First-principles data

Crystal, Symmetry, System, Method, Remark, Result
coherently strained Al0.25Ga0.75N on GaN(0001), -, N atom (bonded to 1 H at 1.00 Å and 3 Ga at 1.95 to 1.96 Å; bonded to the added H; 1.2 Å into the GaN from the interface at the N face (000-1) of GaN) at interstitial H (charge +1; 0.2 Å into the GaN from the interface at the N face (000-1) of GaN) in a stack, HSE06 ΔSCF, atoms' shifts narrowly missed their lab check; one small model of the interface; the alloy is an ordered stand-in, defect-induced shift in the N 1s binding energy of the same atom 1.27 eV
gas-phase reaction AlHF2 → AlF + HF, -, -, PBE0-D3(BJ), the same calculation in ωB97M-V missed its lab check, enthalpy of reaction at 298 K 226.3 kJ mol⁻¹; reaction entropy at 298 K and 1 bar 124 J/(mol K)
amorphous In-Ga-Zn-O (In:Ga:Zn = 3:2:1), -, "O atom (bonded to 2 In and 1 Zn; 2.58 Å from the defect) at interstitial H (charge +1; as a hydroxyl; nearest metals In at 2.6 Å, Ga at 2.6 Å, In at 2.8 Å, In at 3.1 Å and In at 3.1 Å)", HSE06 on r²SCAN geometries, such values missed their lab check; a learned potential made the glass; includes a lasting rearrangement of the glass, ¹⁷O quadrupolar coupling constant C_Q 5.91 MHz
reaction in water of the OH⁻ anion with the silicon nitride model compound SiF3-N(SiH3)2 to break the Si–N bond, -, "associative attack at 1 molar etchant, with 3 more water molecules included explicitly", PBE0-D3(BJ)/SMD//B3LYP-D4, "this method missed its lab check; no saddle was found, so a constrained structure stands in for it; in ωB97M-V/SMD it lies below a neighboring minimum, so is no barrier from that side", "relative Gibbs energy of TS1 (Si-O bond forming and H transfer, 25 °C, separated reactants taken as zero) 35.5 kJ mol⁻¹"
gaseous Te(tBu), -, name: (tert-butyl)tellurium, PBE0-D3(BJ)//ωB97X-D3(BJ), not checked against measurements, vertical ionization energy 7.95 eV; adiabatic ionization potential 7.89 eV; E(neutral) − E(anion) with both at the neutral equilibrium geometry 1.68 eV; AEA 1.74 eV; VDE of the anion 1.75 eV
Nb, Im-3m, Ti on Nb's site, r²SCAN + defect scattering theory, -, specific residual resistivity (dilute limit) 1.04 μΩ cm per at.%
amorphous InGaZnO4, -, "In atom (bonded to 5 O; 3.97 Å from the defect) at interstitial H (charge +1; as a hydroxyl; nearest metals Ga at 2.3 Å, Ga at 2.4 Å, Zn at 2.6 Å, Zn at 2.6 Å and Ga at 2.9 Å)", r²SCAN, "such values missed their lab check, which had only other elements; a learned potential made the glass", ¹¹⁵In quadrupolar coupling constant C_Q -235 MHz; asymmetry parameter η of the electric field gradient tensor 0.67
ruthenium aluminide, Pm-3m, "step (edge ∥ [011]) on the (100) surface (Al termination), unreconstructed, one layer high, from the vicinal (5 -1 1) surface with terraces 10.5 Å wide, second lowest-energy edge termination in PBEsol at midway chemical potentials, whose least coordinated atom is Al with 4 neighbours, with 1 more Al atom per period than the crystal and its terraces would have, for the Al atom with 11 neighbours within 3.09 Å", PBEsol, -, outward displacement from the bulk position normal to the vicinal surface -0.11 Å; mean bond strain with respect to the bulk crystal -2.0 %